ordered Hg0.5Cd0.5S (Pna2_1, no. 33) by r2SCAN+rVV10 and r2SCAN => ⟨ε_∞⟩ 6.98